DFT results

r2SCAN on HSE06 geometries predicts that a pair made of a vanadium substitutional on silicon and a sulfur substitutional on carbon in 4H-SiC (4H polytype, charge +2, spin 1/2, on the quasi-cubic site of C and the quasi-cubic site of Si, about Cs symmetry, nucleus: V with 4 C at 1.88 to 2.33 Å, 1 S at 2.38 Å and 1 Si at 2.61 Å, part of the defect and with the most spin) (remark: transition-metal guests' couplings missed their lab check; the orbital term is left out, and may be large) has an isotropic hyperfine constant a_iso of vanadium-51 of -61.6 MHz and a dipolar ⁵¹V hyperfine coupling T (A∥ = a_iso + 2T) of -78.0 MHz.

r2SCAN on HSE06 geometries predicts that a vanadium substitutional on gallium in zincblende GaAs (F-43m, #216) (charge -1, spin 3/2, about C3v symmetry, nucleus: V with 4 As at 2.50 to 2.51 Å, part of the defect and with the most spin) (remark: transition-metal guests' couplings missed their lab check; the orbital term is left out, and may be large) has an isotropic hyperfine constant a_iso of vanadium-51 of 3.96 MHz and a dipolar ⁵¹V hyperfine coupling T (A∥ = a_iso + 2T) of 9.35 MHz.